Relaxed structures from a DFT study of the ligand transfer F* + SiCl4 → Cl* + SiFCl3, which hands Cl to the added Zr atom (originally bonded to 6 F; already with 2 Cl in place of as many F) on β-ZrF4(100) with one added ZrF4 unit

They can include metastable forms and reference structures, such as a clean host or a free molecule. Learned potentials proposed many of the starting structures, and made any amorphous part.

A slab (Cl6F130SiZr33), relaxed in r2SCAN+rVV10 with the first 54 atoms held:
170
Lattice="12.5928 0 0 3.1541 12.1914 0 0 0 32.5" pbc="T T F"
F 8.293 0.229 6.013
F 3.203 1.425 6
F 3.574 6.325 6.014
F 11.076 7.521 6
F 10.513 4.226 6.604
F 6.764 6.041 6.618
F 5.794 10.322 6.604
F 14.638 12.137 6.618
F 1.495 4.386 6.896
F 9.369 10.482 6.896
F 5.878 0.895 7.079
F 13.751 6.991 7.079
F 4.005 3.724 7.285
F 11.879 9.819 7.285
Zr 4.113 1.719 7.613
Zr 2.83 5.574 7.57
Zr 11.987 7.815 7.613
Zr 10.704 11.67 7.57
F 10.845 2.102 8.087
F 6.126 8.197 8.088
F 8.74 5.354 8.188
F 4.021 11.45 8.188
F 11.486 5.972 8.32
F 6.767 12.068 8.32
F 4.787 5.819 8.4
F 12.66 11.915 8.4
Zr 11.532 0.152 8.48
Zr 10.416 4.125 8.471
Zr 6.812 6.248 8.48
Zr 5.697 10.221 8.471
F 7.436 0.999 9.049
F 2.662 2.151 9
F 2.717 7.094 9.049
F 10.536 8.247 9.001
F 0.376 1.393 9.327
F 5.309 2.244 9.284
F 8.855 3.015 9.265
F 12.305 3.808 9.312
F 6.688 4.335 9.289
F 8.249 7.488 9.327
F 13.182 8.34 9.285
F 4.135 9.111 9.265
F 7.586 9.904 9.312
F 14.561 10.431 9.289
F 2.225 4.56 9.396
F 10.1 10.656 9.396
F 10.72 0.757 10.428
Zr 7.088 2.545 10.386
Zr 1.327 2.974 10.4
F 10.132 5.055 10.414
F 6.001 6.853 10.428
Zr 2.369 8.641 10.386
Zr 9.201 9.069 10.4
F 5.413 11.15 10.414
F 14.053 7.057 11.429
F 11.028 9.435 11.403
F 6.191 0.979 11.452
F 1.842 1.196 11.455
F 8.64 1.624 11.488
F 3.095 3.361 11.501
F 8.039 4.024 11.467
F 9.712 7.302 11.457
F 3.921 7.735 11.504
F 3.323 10.139 11.471
F 8.675 10.734 11.539
F 12.288 2.458 11.566
F 5.621 3.496 11.558
F 13.407 4.64 11.55
F 7.549 8.558 11.552
F 13.52 9.575 11.579
F 12.231 0.098 12.343
Zr 9.38 5.384 12.333
F 7.489 6.168 12.294
Zr 4.672 11.487 12.349
Zr 10.609 1.465 12.367
F 10.301 3.483 12.374
Zr 5.888 7.559 12.366
F 5.584 9.597 12.419
F 5.09 5.7 12.811
F 11.388 5.683 12.781
F 6.679 11.816 12.765
F 13.007 11.78 12.781
F 10.6 11.346 12.97
Zr 12.145 9.923 13.121
F 4.633 1.795 13.196
Zr 4.304 3.811 13.182
F 2.685 5.181 13.205
Zr 13.396 5.992 13.17
F 12.44 7.892 13.202
Zr 8.698 12.093 13.169
F 2.216 7.45 13.836
F 10.403 9.035 13.817
F 9.343 6.716 13.949
F 1.499 0.614 13.99
F 9.292 1.799 13.979
F 2.639 2.802 14.002
F 13.065 4.01 14.021
F 8.648 4.324 14.013
F 4.629 7.945 14.033
F 7.135 7.881 14.023
F 8.344 10.214 14.027
F 6.917 1.222 14.068
F 11.8 1.829 14.089
F 6.256 3.626 14.066
F 3.859 10.411 14.057
F 13.975 9.767 14.157
Zr 0.978 2.306 15.133
F 4.185 4.485 15.132
F 12.879 6.235 15.111
Zr 8.878 8.404 15.084
Zr 3.052 8.801 15.113
F 11.853 10.846 15.071
F 4.904 0.223 15.16
Zr 7.851 2.754 15.158
F 10.757 7.651 15.774
F 9.615 3.151 16.141
F 3.533 6.931 16.089
F 7.253 9.194 16.116
F 2.655 1.418 16.224
F 1.916 3.82 16.24
F 14.019 8.195 16.212
F 9.714 9.964 16.242
F 0.22 0.681 16.259
F 8.288 0.918 16.261
F 6.148 2.277 16.326
F 7.473 4.398 16.432
F 4.667 9.207 16.402
F 12.162 3.082 16.465
F 8.342 6.953 16.465
F 15.042 10.403 16.459
Zr 11.185 11.179 17.008
Zr 4.546 1.181 17.058
Zr 3.343 5.109 17.057
Zr 12.357 7.235 17.106
F 12.151 9.404 17.084
F 5.404 5.511 17.225
F 6.836 11.47 17.226
F 11.465 5.411 17.25
F 4.082 3.161 17.403
F 14.08 5.944 17.373
F 9.45 12.177 17.487
F 13.081 11.746 17.675
Zr 6.113 9.685 17.868
Zr 15.165 11.827 17.912
Zr 10.723 3.507 17.982
Zr 7.328 5.807 17.994
F 6.263 7.633 18.039
F 4.484 11.173 18.066
F 9.209 4.968 18.228
F 10.53 7.743 18.185
F 11.73 1.556 18.414
F 8.129 9.486 18.415
F 9.31 2.394 18.642
F 12.962 7.646 18.85
F 4.38 1.085 18.929
F 3.428 5.15 18.94
F 10.678 10.345 18.874
Cl 3.355 8.307 18.993
F 6.774 4.696 19.398
F 8.291 7.097 19.432
F 11.645 4.01 19.549
F 5.933 9.797 19.741
F 14.903 11.245 19.677
Zr 9.584 8.706 19.762
Si 3.562 7.822 21.001
Cl 5.312 6.844 21.214
Cl 10.93 7.538 21.271
Cl 8.644 10.121 21.378
Cl 2.013 6.657 21.505
Cl 3.565 9.518 22.074

A slab (Cl6F130SiZr33), relaxed in r2SCAN+rVV10 with the first 54 atoms held:
170
Lattice="12.5928 0 0 3.1541 12.1914 0 0 0 32.5" pbc="T T F"
F 8.293 0.229 6.013
F 3.203 1.425 6
F 3.574 6.325 6.014
F 11.076 7.521 6
F 10.513 4.226 6.604
F 6.764 6.041 6.618
F 5.794 10.322 6.604
F 14.638 12.137 6.617
F 1.495 4.386 6.896
F 9.369 10.482 6.896
F 5.878 0.895 7.079
F 13.751 6.991 7.079
F 4.005 3.724 7.285
F 11.879 9.819 7.285
Zr 4.113 1.719 7.613
Zr 2.83 5.574 7.57
Zr 11.987 7.815 7.613
Zr 10.704 11.67 7.57
F 10.845 2.102 8.087
F 6.126 8.197 8.088
F 8.74 5.354 8.188
F 4.021 11.45 8.188
F 11.486 5.972 8.32
F 6.767 12.068 8.32
F 4.787 5.819 8.4
F 12.66 11.915 8.4
Zr 11.532 0.152 8.48
Zr 10.416 4.125 8.471
Zr 6.812 6.248 8.48
Zr 5.697 10.221 8.471
F 7.436 0.999 9.049
F 2.662 2.151 9
F 2.717 7.094 9.049
F 10.536 8.247 9.001
F 0.376 1.393 9.327
F 5.309 2.244 9.284
F 8.855 3.015 9.265
F 12.305 3.808 9.312
F 6.688 4.335 9.289
F 8.249 7.488 9.327
F 13.182 8.34 9.285
F 4.135 9.111 9.265
F 7.586 9.904 9.312
F 14.561 10.431 9.289
F 2.225 4.56 9.396
F 10.1 10.656 9.396
F 10.72 0.757 10.428
Zr 7.088 2.545 10.386
Zr 1.327 2.974 10.4
F 10.132 5.055 10.414
F 6.001 6.853 10.428
Zr 2.369 8.641 10.386
Zr 9.201 9.069 10.4
F 5.413 11.15 10.414
F 14.053 7.056 11.427
F 11.029 9.435 11.402
F 6.193 0.98 11.455
F 1.843 1.196 11.456
F 8.641 1.623 11.485
F 3.097 3.365 11.494
F 8.04 4.025 11.464
F 9.71 7.304 11.458
F 3.922 7.735 11.509
F 7.546 8.558 11.549
F 3.323 10.138 11.475
F 8.676 10.731 11.543
F 12.289 2.456 11.565
F 5.621 3.5 11.554
F 13.41 4.637 11.555
F 13.52 9.575 11.578
F 12.232 0.098 12.347
Zr 9.381 5.383 12.333
F 7.49 6.168 12.294
Zr 10.609 1.465 12.366
F 10.303 3.483 12.371
Zr 5.89 7.559 12.368
F 5.583 9.597 12.421
Zr 4.673 11.487 12.35
F 5.091 5.702 12.821
F 11.389 5.684 12.775
F 6.68 11.813 12.766
F 13.009 11.779 12.78
F 10.601 11.348 12.968
Zr 12.143 9.925 13.119
F 4.63 1.795 13.189
Zr 4.304 3.808 13.177
F 2.685 5.183 13.213
Zr 13.394 5.993 13.171
F 12.439 7.894 13.198
Zr 8.697 12.094 13.173
F 2.218 7.458 13.824
F 10.404 9.034 13.815
F 1.5 0.61 13.993
F 9.287 1.793 13.97
F 2.624 2.797 13.98
F 13.055 4.019 14.031
F 8.646 4.323 14.005
F 9.351 6.713 13.952
F 7.144 7.884 14.018
F 4.638 7.953 14.046
F 8.351 10.221 14.038
F 6.912 1.213 14.081
F 11.798 1.836 14.087
F 6.262 3.619 14.057
F 3.869 10.408 14.07
F 13.972 9.769 14.154
Zr 0.977 2.308 15.131
F 4.183 4.444 15.129
F 12.882 6.249 15.111
Zr 8.888 8.402 15.086
Zr 3.044 8.8 15.107
F 11.843 10.847 15.078
F 4.887 0.238 15.158
Zr 7.857 2.751 15.157
F 10.764 7.658 15.784
F 9.641 3.161 16.104
F 3.516 6.913 16.066
F 7.247 9.188 16.109
F 0.214 0.688 16.246
F 2.66 1.428 16.226
F 1.92 3.815 16.234
F 14.026 8.201 16.221
F 8.29 0.925 16.263
F 6.134 2.298 16.328
F 9.706 9.955 16.258
F 7.502 4.385 16.429
F 15.03 10.425 16.426
F 12.173 3.075 16.489
F 8.354 6.957 16.466
F 4.61 9.154 16.482
Zr 3.35 5.113 17.049
Zr 11.182 11.182 17.019
Zr 4.545 1.196 17.061
F 5.428 5.485 17.132
Zr 12.368 7.237 17.126
F 12.15 9.41 17.091
F 6.864 11.48 17.238
F 11.461 5.413 17.265
F 14.07 5.927 17.368
F 4.059 3.176 17.467
F 9.444 12.185 17.462
F 13.071 11.747 17.707
Zr 6.109 9.691 17.844
Zr 15.166 11.817 17.898
Zr 10.713 3.505 17.972
Zr 7.31 5.807 17.975
F 6.23 7.615 17.991
F 4.512 11.211 17.996
F 9.189 4.95 18.243
F 10.554 7.727 18.209
F 11.725 1.527 18.446
F 8.071 9.504 18.477
F 9.291 2.368 18.557
F 13.028 7.686 18.839
F 4.403 1.089 18.936
F 3.512 5.373 18.902
F 10.62 10.318 18.856
F 6.698 4.769 19.409
F 8.275 7.103 19.398
F 11.611 3.98 19.562
F 14.997 10.989 19.571
F 5.642 9.567 19.66
Zr 9.576 8.681 19.78
Cl 7.222 0.985 20.481
Cl 10.88 7.445 21.265
Cl 8.571 10.025 21.421
Cl 12.412 10.772 21.483
Cl 10.231 1.722 21.653
Si 8.644 0.48 21.834
Cl 7.872 0.614 23.69

A slab (Cl6F130SiZr33), relaxed in r2SCAN+rVV10 with the first 54 atoms held:
170
Lattice="12.5928 0 0 3.1541 12.1914 0 0 0 32.5" pbc="T T F"
F 8.293 0.229 6.013
F 3.203 1.425 6
F 3.574 6.325 6.014
F 11.076 7.521 6
F 10.513 4.226 6.604
F 6.764 6.041 6.618
F 5.794 10.322 6.604
F 14.638 12.137 6.617
F 1.495 4.386 6.896
F 9.369 10.482 6.896
F 5.878 0.895 7.079
F 13.751 6.991 7.079
F 4.005 3.724 7.285
F 11.879 9.819 7.285
Zr 4.113 1.719 7.613
Zr 2.83 5.574 7.57
Zr 11.987 7.815 7.613
Zr 10.704 11.67 7.57
F 10.845 2.102 8.087
F 6.126 8.197 8.088
F 8.74 5.354 8.188
F 4.021 11.45 8.188
F 11.486 5.972 8.32
F 6.767 12.068 8.32
F 4.787 5.819 8.4
F 12.66 11.915 8.4
Zr 11.532 0.152 8.48
Zr 10.416 4.125 8.471
Zr 6.812 6.248 8.48
Zr 5.697 10.221 8.471
F 7.436 0.999 9.049
F 2.662 2.151 9
F 2.717 7.094 9.049
F 10.536 8.247 9.001
F 0.376 1.393 9.327
F 5.309 2.244 9.284
F 8.855 3.015 9.265
F 12.305 3.808 9.312
F 6.688 4.335 9.289
F 8.249 7.488 9.327
F 13.182 8.34 9.285
F 4.135 9.111 9.265
F 7.586 9.904 9.312
F 14.561 10.431 9.289
F 2.225 4.56 9.396
F 10.1 10.656 9.396
F 10.72 0.757 10.428
Zr 7.088 2.545 10.386
Zr 1.327 2.974 10.4
F 10.132 5.055 10.414
F 6.001 6.853 10.428
Zr 2.369 8.641 10.386
Zr 9.201 9.069 10.4
F 5.413 11.15 10.414
F 14.051 7.053 11.426
F 11.028 9.437 11.402
F 6.184 0.981 11.455
F 1.845 1.197 11.456
F 8.638 1.622 11.486
F 3.102 3.367 11.489
F 8.04 4.024 11.466
F 9.712 7.303 11.456
F 3.92 7.735 11.508
F 7.548 8.557 11.55
F 3.323 10.138 11.476
F 8.676 10.732 11.542
F 12.29 2.454 11.566
F 5.621 3.496 11.555
F 13.412 4.633 11.561
F 13.519 9.575 11.575
F 12.232 0.097 12.348
Zr 9.382 5.384 12.331
F 7.49 6.166 12.293
Zr 10.61 1.465 12.366
F 10.304 3.482 12.365
Zr 5.89 7.558 12.367
F 5.585 9.597 12.418
Zr 4.674 11.488 12.352
F 5.088 5.702 12.818
F 11.389 5.684 12.773
F 6.681 11.815 12.769
F 13.007 11.78 12.777
F 10.6 11.348 12.973
Zr 12.144 9.925 13.118
F 4.626 1.795 13.21
Zr 4.301 3.808 13.175
F 2.685 5.187 13.216
Zr 13.393 5.995 13.173
F 12.438 7.894 13.194
Zr 8.699 12.095 13.174
F 2.215 7.462 13.82
F 10.407 9.036 13.819
F 9.352 6.718 13.947
F 1.499 0.609 13.995
F 9.296 1.797 13.973
F 2.605 2.804 13.962
F 13.047 4.029 14.045
F 8.662 4.324 14.009
F 7.141 7.878 14.017
F 4.638 7.954 14.044
F 8.346 10.213 14.028
F 6.918 1.231 14.055
F 11.803 1.836 14.089
F 6.266 3.633 14.051
F 13.976 9.77 14.149
F 3.875 10.407 14.07
Zr 0.979 2.311 15.134
Zr 7.853 2.755 15.149
F 4.178 4.426 15.129
F 12.876 6.261 15.113
Zr 8.885 8.405 15.081
Zr 3.045 8.799 15.106
F 11.849 10.841 15.074
F 4.928 0.222 15.171
F 10.754 7.661 15.794
F 3.509 6.907 16.05
F 9.623 3.137 16.135
F 7.237 9.188 16.101
F 8.271 0.919 16.245
F 2.689 1.434 16.204
F 1.922 3.805 16.245
F 14.029 8.208 16.224
F 0.239 0.691 16.261
F 6.134 2.303 16.322
F 9.699 9.967 16.254
F 7.499 4.396 16.41
F 15.038 10.434 16.414
F 12.164 3.069 16.497
F 8.348 6.957 16.455
F 4.607 9.148 16.492
Zr 3.359 5.114 17.048
Zr 11.181 11.181 17.011
Zr 4.555 1.198 17.071
F 5.432 5.513 17.096
Zr 12.371 7.233 17.127
F 12.147 9.411 17.093
F 6.853 11.486 17.233
F 11.466 5.408 17.285
F 14.078 5.922 17.36
F 6.302 0.004 17.499
F 4.071 3.182 17.478
F 13.075 11.764 17.666
Zr 6.114 9.691 17.846
Zr 15.164 11.811 17.899
Zr 10.708 3.494 17.99
Zr 7.312 5.81 17.962
F 6.24 7.617 18.009
F 4.503 11.196 18.027
F 9.181 4.937 18.231
F 10.572 7.735 18.221
F 8.086 9.513 18.444
F 11.732 1.519 18.461
F 9.303 2.356 18.623
F 13.053 7.68 18.829
F 4.386 1.088 18.941
F 3.539 5.398 18.896
F 10.647 10.348 18.876
F 6.66 4.72 19.342
F 8.315 7.098 19.374
F 11.587 3.984 19.585
F 14.927 10.963 19.555
F 5.671 9.566 19.669
Zr 9.577 8.705 19.775
Cl 10.987 7.653 21.295
Cl 8.525 10.064 21.37
Cl 8.822 4.641 21.75
Cl 6.339 6.841 21.884
Cl 5.718 3.619 22.302
Si 7.053 5.095 22.631
Cl 7.355 5.313 24.618

A slab (Cl3F129Zr33), relaxed in r2SCAN+rVV10 with the first 54 atoms held:
165
Lattice="12.5928 0 0 3.1541 12.1914 0 0 0 32.5" pbc="T T F"
F 8.293 0.229 6.013
F 3.203 1.425 6
F 3.574 6.325 6.014
F 11.076 7.521 6
F 10.513 4.226 6.604
F 6.764 6.041 6.618
F 5.794 10.322 6.604
F 14.638 12.137 6.618
F 1.495 4.386 6.896
F 9.369 10.482 6.896
F 5.878 0.895 7.079
F 13.751 6.991 7.079
F 4.005 3.724 7.285
F 11.879 9.819 7.285
Zr 4.113 1.719 7.613
Zr 2.83 5.574 7.57
Zr 11.987 7.815 7.613
Zr 10.704 11.67 7.57
F 10.845 2.102 8.087
F 6.126 8.197 8.088
F 8.74 5.354 8.188
F 4.021 11.45 8.188
F 11.486 5.972 8.32
F 6.767 12.068 8.32
F 4.787 5.819 8.4
F 12.66 11.915 8.4
Zr 11.532 0.152 8.48
Zr 10.416 4.125 8.471
Zr 6.812 6.248 8.48
Zr 5.697 10.221 8.471
F 7.436 0.999 9.049
F 2.662 2.151 9
F 2.717 7.094 9.049
F 10.536 8.247 9.001
F 0.376 1.393 9.327
F 5.309 2.244 9.284
F 8.855 3.015 9.265
F 12.305 3.808 9.312
F 6.688 4.335 9.289
F 8.249 7.488 9.327
F 13.182 8.34 9.285
F 4.135 9.111 9.265
F 7.586 9.904 9.312
F 14.561 10.431 9.289
F 2.225 4.56 9.396
F 10.1 10.656 9.396
F 10.72 0.757 10.428
Zr 7.088 2.545 10.386
Zr 1.327 2.974 10.4
F 10.132 5.055 10.414
F 6.001 6.853 10.428
Zr 2.369 8.641 10.386
Zr 9.201 9.069 10.4
F 5.413 11.15 10.414
F 14.102 7.034 11.426
F 9.704 7.29 11.429
F 6.196 0.979 11.46
F 1.831 1.186 11.456
F 8.638 1.626 11.485
F 3.088 3.346 11.501
F 8.027 4.036 11.471
F 3.918 7.745 11.512
F 7.543 8.564 11.538
F 10.977 9.425 11.483
F 3.313 10.151 11.472
F 8.671 10.755 11.517
F 12.286 2.458 11.563
F 5.613 3.487 11.555
F 13.397 4.638 11.552
F 13.512 9.576 11.565
Zr 9.378 5.386 12.337
F 7.489 6.182 12.33
F 12.219 0.098 12.382
Zr 10.605 1.466 12.368
F 10.288 3.479 12.364
Zr 5.881 7.56 12.36
F 5.564 9.592 12.413
Zr 4.667 11.487 12.359
F 5.089 5.701 12.802
F 11.391 5.664 12.765
F 6.675 11.795 12.781
F 12.992 11.774 12.762
F 10.58 11.287 13.05
Zr 13.399 5.992 13.142
F 12.468 7.872 13.08
F 4.617 1.794 13.214
Zr 4.309 3.812 13.19
F 2.694 5.184 13.165
Zr 12.167 9.917 13.157
Zr 8.697 12.087 13.165
F 9.399 6.791 13.894
F 1.501 0.624 13.993
F 6.919 1.227 14.033
F 9.301 1.791 13.975
F 2.609 2.831 13.998
F 6.276 3.647 14.046
F 8.67 4.351 14.04
F 2.182 7.376 13.959
F 7.089 7.963 13.994
F 8.392 10.134 13.955
F 11.822 1.897 14.074
F 13.072 4.102 14.095
F 4.603 7.923 14.05
F 10.596 8.968 14.086
F 3.879 10.392 14.08
F 14 9.702 14.156
F 4.897 0.163 15.13
F 4.183 4.474 15.136
F 12.683 6.372 15.078
Zr 8.822 8.397 15.098
F 11.96 10.894 15.091
Zr 0.977 2.318 15.151
Zr 7.847 2.746 15.164
Zr 3.085 8.788 15.163
F 9.651 3.124 16.12
F 8.009 6.742 16.055
F 0.198 0.673 16.222
F 2.636 1.475 16.218
F 6.047 2.267 16.222
F 3.525 6.911 16.164
F 10.433 7.543 16.175
F 9.678 10.039 16.164
F 8.246 0.95 16.268
F 1.903 3.915 16.267
F 14.053 8.193 16.321
F 7.329 9.15 16.256
F 15.06 10.418 16.407
F 12.2 3.035 16.523
F 7.47 4.251 16.541
F 4.655 9.178 16.506
Zr 12.324 7.163 17.008
F 12.071 9.28 17.003
Zr 11.157 11.168 16.994
Zr 4.523 1.153 17.05
Zr 3.385 5.101 17.114
F 11.43 5.342 17.124
F 6.792 11.474 17.145
F 5.427 5.473 17.229
F 6.277 0.036 17.462
F 4.061 3.162 17.474
F 13.984 6.048 17.539
F 13.069 11.694 17.633
Zr 7.422 5.89 17.918
Zr 15.168 11.79 17.903
Zr 10.712 3.458 17.987
Zr 6.135 9.708 17.999
F 6.261 7.641 18.078
F 4.513 11.275 18.064
F 9.216 4.886 18.242
F 11.737 1.484 18.483
F 8.752 7.38 18.509
F 9.325 2.31 18.638
F 11.49 7.471 18.74
F 10.556 10.304 18.693
F 7.962 9.727 18.769
F 4.318 1.04 18.915
F 3.415 5.303 18.973
F 11.719 4.008 19.481
F 14.886 10.81 19.476
F 6.827 5.209 19.558
F 5.372 9.508 19.703
Zr 9.732 8.652 20.101
Cl 11.766 9.248 21.123
Cl 9.556 6.592 21.204
Cl 8.417 9.823 21.622

A slab (Cl6F130SiZr33), relaxed in r2SCAN+rVV10 with the first 54 atoms held:
170
Lattice="12.5928 0 0 3.1541 12.1914 0 0 0 32.5" pbc="T T F"
F 8.293 0.229 6.013
F 3.203 1.425 6
F 3.574 6.325 6.014
F 11.076 7.521 6
F 10.513 4.226 6.604
F 6.764 6.041 6.618
F 5.794 10.322 6.604
F 14.638 12.137 6.618
F 1.495 4.386 6.896
F 9.369 10.482 6.896
F 5.878 0.895 7.079
F 13.751 6.991 7.079
F 4.005 3.724 7.285
F 11.879 9.819 7.285
Zr 4.113 1.719 7.613
Zr 2.83 5.574 7.57
Zr 11.987 7.815 7.613
Zr 10.704 11.67 7.57
F 10.845 2.102 8.087
F 6.126 8.197 8.088
F 8.74 5.354 8.188
F 4.021 11.45 8.188
F 11.486 5.972 8.32
F 6.767 12.068 8.32
F 4.787 5.819 8.4
F 12.66 11.915 8.4
Zr 11.532 0.152 8.48
Zr 10.416 4.125 8.471
Zr 6.812 6.248 8.48
Zr 5.697 10.221 8.471
F 7.436 0.999 9.049
F 2.662 2.151 9
F 2.717 7.094 9.049
F 10.536 8.247 9.001
F 0.376 1.393 9.327
F 5.309 2.244 9.284
F 8.855 3.015 9.265
F 12.305 3.808 9.312
F 6.688 4.335 9.289
F 8.249 7.488 9.327
F 13.182 8.34 9.285
F 4.135 9.111 9.265
F 7.586 9.904 9.312
F 14.561 10.431 9.289
F 2.225 4.56 9.396
F 10.1 10.656 9.396
F 10.72 0.757 10.428
Zr 7.088 2.545 10.386
Zr 1.327 2.974 10.4
F 10.132 5.055 10.414
F 6.001 6.853 10.428
Zr 2.369 8.641 10.386
Zr 9.201 9.069 10.4
F 5.413 11.15 10.414
F 14.059 7.059 11.434
F 11.019 9.436 11.416
F 6.192 0.978 11.456
F 1.843 1.193 11.457
F 8.641 1.626 11.483
F 3.098 3.361 11.488
F 5.618 3.498 11.549
F 8.038 4.03 11.463
F 9.712 7.303 11.455
F 3.925 7.738 11.511
F 3.321 10.139 11.476
F 8.675 10.732 11.547
F 12.291 2.454 11.565
F 13.408 4.636 11.559
F 7.549 8.557 11.552
F 13.515 9.58 11.568
Zr 9.383 5.389 12.33
F 7.49 6.172 12.306
F 12.231 0.096 12.351
Zr 10.611 1.468 12.361
F 10.305 3.485 12.363
Zr 5.891 7.559 12.373
F 5.583 9.593 12.416
Zr 4.672 11.484 12.35
F 5.087 5.702 12.815
F 11.389 5.685 12.777
F 6.678 11.804 12.773
F 13.005 11.783 12.772
F 10.598 11.341 12.989
Zr 12.153 9.926 13.121
F 4.622 1.793 13.19
Zr 4.298 3.808 13.168
F 2.683 5.184 13.2
Zr 13.392 5.995 13.181
F 12.445 7.896 13.191
Zr 8.694 12.092 13.175
F 2.215 7.45 13.847
F 10.432 9.036 13.86
F 1.502 0.609 13.99
F 9.29 1.799 13.961
F 2.615 2.798 13.975
F 6.254 3.63 14.04
F 13.056 4.025 14.041
F 8.652 4.33 13.995
F 9.357 6.727 13.954
F 7.146 7.897 14.032
F 8.363 10.213 14.048
F 6.908 1.226 14.057
F 11.801 1.84 14.083
F 4.638 7.947 14.054
F 13.996 9.769 14.14
F 3.885 10.402 14.074
Zr 0.978 2.303 15.127
Zr 7.849 2.758 15.129
F 4.158 4.446 15.118
F 12.86 6.258 15.116
Zr 8.894 8.403 15.106
Zr 3.049 8.801 15.121
F 11.89 10.84 15.074
F 4.894 0.232 15.163
F 10.74 7.652 15.836
F 9.618 3.165 16.109
F 3.49 6.93 16.081
F 0.224 0.686 16.235
F 8.283 0.944 16.223
F 2.672 1.416 16.227
F 13.993 8.225 16.228
F 7.283 9.191 16.151
F 6.128 2.306 16.309
F 1.906 3.801 16.25
F 9.726 9.978 16.287
F 7.473 4.397 16.366
F 15.08 10.414 16.431
F 12.156 3.074 16.477
F 8.336 6.938 16.464
F 4.647 9.151 16.493
Zr 3.334 5.114 17.041
Zr 11.206 11.225 16.995
Zr 4.554 1.2 17.072
F 5.401 5.513 17.057
F 12.109 9.42 17.14
Zr 12.353 7.25 17.156
F 11.445 5.426 17.291
F 6.905 11.462 17.29
F 14.055 5.933 17.368
F 6.309 0.016 17.45
F 4.061 3.186 17.461
F 13.138 11.802 17.552
Zr 7.269 5.758 17.936
Zr 6.133 9.671 17.88
Zr 15.195 11.819 17.903
Zr 10.718 3.493 17.966
F 6.235 7.592 18.008
F 4.535 11.213 18.027
F 9.151 4.888 18.211
F 10.506 7.745 18.281
F 11.793 1.528 18.464
F 9.34 2.298 18.555
F 8.081 9.423 18.579
F 4.404 1.107 18.944
F 3.526 5.39 18.888
F 13 7.661 18.878
F 6.593 4.621 19.265
F 8.203 6.926 19.451
Cl 10.879 10.609 19.474
F 14.913 10.939 19.537
F 11.598 3.981 19.559
F 5.599 9.534 19.676
Zr 9.487 8.465 19.948
F 7.238 1.675 20.164
Cl 9.755 0.69 21.32
Cl 10.856 7.194 21.332
Si 8.145 1.908 21.431
Cl 8.748 3.829 21.503
Cl 8.297 9.542 21.654
Cl 7.044 1.444 23.05
